Calculated properties

gaseous WO2⁺, doublet, cation of: tungsten dioxide / ωB97X-D3(BJ) / zero point energy (ZPE): 0.163 eV
indium gallium zinc oxide (ZnInGaO<sub>4</sub>) (R3m), point defect Au<sub>i</sub> / DD-RSH-CAM (remark: this charge state isn't settled) / Au–O nearest-neighbour bond length for charge +1: 1.95 angstrom
the gas-phase oxidative addition Ru(tmm)(CO)2 + CH3CH2I → Ru(C2H5)(tmm)I(CO)2, tmm: trimethylenemethane / ωB97X-D3(BJ) (remark: a species has a lower, rearranged form) / molar reaction entropy Δ<sub>r</sub>S at T = 298 K and p = 1 bar: -185.8 J/(mol K) / ΔZPE_rxn: 6.0 kJ mol⁻¹
H-transfer step from adsorbed N(CH<sub>3</sub>)<sub>2</sub> to the Mo(110) surface, N(CH<sub>3</sub>)<sub>2</sub>* → CH<sub>3</sub>NCH<sub>2</sub>* + H* / optB88-vdW//rev-vdW-DF2 (remark: not checked against measurements) / reaction energy for separately adsorbed reactants and products: -0.70 eV